Simulation summary

With MEAM (force field), we obtain for Pt5Cu7 (Cm) (+3% biaxial strain in the (001) plane) a volume of 14 Å³ per atom.